When a-La2O3/a-SiO2 interface with a nearby oxygen vacancy (1.2 Å into the amorphous SiO2 from interface 1, total charge +1, reaction: Si-H-Si → Si-Si + H on a nearby anion) is calculated with HISS (remark: one path at one site in one model; the products have a lower arrangement; not checked against measurements), the reverse barrier is 2.04 eV and the total-energy change from initial to final state is 0.16 eV. We ran r2SCAN+rVV10 on the band of the rock of CH3 bonded to N (mixed with the antisymmetric N-C stretch of CH3 bonded to N; the lower in wavenumber of 2 such; 12 modes per cell) at the reacting site after the step Ti(NMe2)4 → Ti(NMe2)3* + NMe2* on Ru(0001) surface with a (2×2) overlayer of O in hcp hollows at 0.25 ML coverage (slab model with a cell area of 1.0 nm²) (remark: such values missed their lab check in r2SCAN+rVV10; the product may have lower forms) and found that its lowest harmonic frequency in the band is 1065 cm^-1 and its upper end of the band's harmonic frequency range is 1150 cm^-1. We ran RPBE//r2SCAN+rVV10 on the reaction NH2* + H2O → OH* + NH3 (surface group's replacement) on amorphous Si2N2O with 1.7 NH2, 3.4 OH and 3.4 NH per nm² (computational cell spanning 1.18 nm^2) (remark: not checked against measurements; its edge-sharing tetrahedra may be unusually reactive; one patch of a glass that a learned potential made) and found that its overall reaction energy ΔE (isolated reactants → isolated products) is -0.24 eV, its relative energy of the adsorbed product state before desorption (separated reactants = 0) is 0.27 eV and its desorption energy E_des of the gaseous product is -0.50 eV. We ran r2SCAN+rVV10 on the reaction O-H* + AlMe2Cl → O-AlMeCl* + CH4 (first ligand exchange) on amorphous HfO2 surface with 6.7 OH groups per square nanometer (computational cell spanning 1.19 nm^2) (remark: one patch of a glass that a learned potential made; other bonds change too) and found that its change in the slab's outward dipole per supercell on going from the initial surface to the saddle point is -0.15 e Å, its E_HOMO − E_vac of the slab after the reaction step with any gaseous product removed is -6.61 eV, its position of the reacted slab's lowest empty electronic state relative to E_vac after release of any product gas is -2.36 eV and its shift in the cell's dipole toward the vacuum after the step and purge of any gaseous product, referenced to the pre-step surface is -0.61 e Å. We ran PBEsol on rescaled r2SCAN geometries on diffusion of interstitial Cl in Si2 Ti1 (space group Cmcm, no. 63) (via a kick-out step in which Cl replaces a lattice Si atom) (remark: not checked against measurements; one hop wasn't confirmed by a DFT saddle, so a barrier may be higher; reaching this path from the most stable site may cost more) and found that its Em in the (010) plane (w/o ZPE) is 1.03 eV and its diffusion barrier in the (010) plane with r2SCAN zero-point correction is 0.99 eV. We ran r2SCAN+rVV10 with HSE06 band edges on the Mn_i defect in Ga1 Sb1 (remark: an unsure finite-size correction; a lower state may be missing; such peaks were too low in GaN) and found that its peak photon energy emitted if hole capture by the +1 charge state is radiative is 0.30 eV. We ran PBEsol ΔSCF on HSE06 geometries on a Zr atom (bonded to 6 O at 2.08 to 2.45 Å and 1 F at 2.16 Å; bonded to the added F; 1.8 Å into the orthorhombic Hf0.5Zr0.5O2 from the interface) at an O vacancy with added F (charge -1; 0.7 Å into the orthorhombic Hf0.5Zr0.5O2 from the interface) in a stack of orthorhombic Hf0.5Zr0.5O2(100) on amorphous SiO2 (remark: atoms' shifts narrowly missed their lab check; one small model of the interface; the alloy is an ordered stand-in) and found that its Zr 3d CLS vs. the same atom with the defect absent is -1.49 eV, its Zr 3d initial-state shift referenced to the same atom without the defect is -0.65 eV and its Zr 3d ΔBE, final-state part (with defect minus without, same atom) is -0.84 eV. When a Zn atom (bonded to 4 O; 2.54 Å from the defect) at an O vacancy with one H 3.6 Å away (charge -1; as H on metal; the missing O was bonded to 2 In, 1 Ga and 1 Zn; the metals nearest to the vacant site are Zn at 1.8 Å, In at 1.8 Å, Zn at 2.5 Å, In at 2.7 Å and In at 3.5 Å) in amorphous In-Ga-Zn oxide (In:Ga:Zn = 4:1:1) is calculated with r2SCAN (remark: not checked against measurements; a learned potential made the glass; it may ionize in a larger cell; metals trap two of the electrons, and in HSE06 such forms are almost never as stable as charge +1; without the cell's charged background, about 0.2 eV higher per unit of positive charge; with the core hole its sign may differ), the initial-state Zn 1s core-level shift (CLS) from the mean Zn binding energy in the defect-free film is 0.59 eV and the Zn 1s binding energy shift in the initial-state approximation, relative to the same atom without the defect is 0.42 eV. We ran r2SCAN on Co substituting for Al at the RuAl(110)/Si-terminated 3C-SiC(111) coincidence interface (substituting at the most open Al lattice site, areal density one solute per 1.64 nm², 13:20 cell matching, rotation angle 16.1°, SiC in-plane strains of 0.8% and -1.3%) (remark: not checked against measurements; an idealized interface, with no sites tried inside the SiC) and found that its E_seg vs. substitutional solute in bulk RuAl (E_seg < 0: segregation favored) is -0.06 eV. We ran HSE06-D3(BJ)//r2SCAN+rVV10 on the reaction N2H4 → NHNH2* + H* (dissociative adsorption) on bare monoclinic-phase ZrO2(-111) (computational cell spanning 1.33 nm^2) and found that its theoretical HOMO–LUMO gap of the thin slab before reaction (including surface states) is 5.25 eV, its E_HOMO (slab, vs. vacuum, before reaction) is -7.57 eV, its vacuum-aligned lowest empty level of the slab before the surface reaction is -2.32 eV, its theoretical band gap of the thin slab at the transition state (surface states included) is 4.80 eV and its theoretical thin-slab band gap including surface states with the products adsorbed is 4.44 eV. We ran HSE06-D3(BJ) on r2SCAN+rVV10 geometries on one O2 molecule on free-standing graphene with a six-atom hole (one ring) (remark: r2SCAN+rVV10 missed its lab check on the few such cases measured; the molecule can also react with the sheet) and found that its physisorption energy (negative if bound) is -0.095 eV. We ran HSE06 on the Ge_Al-V_N complex in Al1 N1 (charge -1, spin 1/2, about Cs symmetry, nucleus: Ge with 3 N at 1.98 to 2.01 Å, part of the defect, 2.86 Å from the atom with the most spin) (remark: this charge is never the stable one; the isotropic part lacks core polarization) and found that its a_iso(⁷³Ge) is 29.4 MHz and its ⁷³Ge anisotropic hf coupling A_aniso (A∥ = A_iso + 2A_aniso) is -2.80 MHz. We ran r2SCAN on r2SCAN+rVV10 geometries on the reaction Ge-S + NH3 → Ge-NH2 + H-S of one molecule with one Ge-S bond in amorphous GeS2 (at one 2.42 Å bond picked for a low product, with the attacked Ge bonded to 2 S, and the leaving S to 2 Ge at an angle of 89° to the bond) (remark: the same calculation in r2SCAN+rVV10 missed its lab check on reaction energies; a learned potential made the glass; other bonds change too; includes a lasting rearrangement of the glass; the search may have missed a lower form) and found that its E(product) − E(empty glass) − E(free molecule) is 0.16 eV. We ran PBEsol on the band of the O-H stretch of OH bonded to Hf and Si (one mode per cell) at the reacting site after the step Hf-O-H* + SiH(NMe2)3 → Hf-O-SiH(NMe2)2* + HNMe2 (earlier: HfCl4 binds at O-H and loses Cl as HCl, then H2O replaces the grafted group's Cl with OH, releasing HCl (three times)) on SiO2(101) (α-cristobalite, 4.9 single silanols/nm²) (slab model with a cell area of 1.6 nm²) (remark: the product may have lower forms) and found that its mean length of the bonds involved in the stretch is 0.981 angstrom. We ran PBEsol on B diffusion along the coincidence interface of Rh(111) with N-terminated wurtzite AlN(000-1) (surface cell ratio 4:3, misorientation 30°, ε1 = -0.1% and ε2 = -0.1% in AlN) (remark: the same calculation in r2SCAN missed its lab check; an idealized interface) and found that its segregation energy relative to the most stable site in bulk Rh (negative = favourable) is -0.25 eV. When a Ga vacancy near the interface of pseudomorphic Al0.5Ga0.5N on GaN(0001) (4.1 Å into the Al0.5Ga0.5N from interface 1, the Ga face, (0001), of GaN against Al0.5Ga0.5N, at a site bonded to 4 N) is calculated with HSE06 (remark: one site in one model; a broken-symmetry spin state), the total spin moment in charge state +1 is 0.00 Bohr magnetons, the smallest N-N interatomic distance across the vacant site (charge state +1) is 3.56 angstrom and the Hirshfeld spin moment of the N atom carrying the most spin, charge state +1 is -0.74 Bohr magnetons.